Simulation summary

## thermal ALD of molybdenum films on Mo(110) from MoOF4, with B2H6 as the second reactant, doses: 10 Pa for 2 s then 100 Pa for 10 s, with 5 s purges
a mean-field microkinetic model on optB88-vdW//rev-vdW-DF2 (worse than guessing on published processes) results
remark: this model missed its lab check; saturation is unsure, as dense layers rebuild the surface; no growth of Mo, with solid B2O3 favoured; that may be false, as this functional puts deposition too far uphill
net Mo loading per cycle at T = 200 °C: 0.00 atoms/nm²
net Mo loading per cycle at T = 300 °C: 0.13 atoms/nm²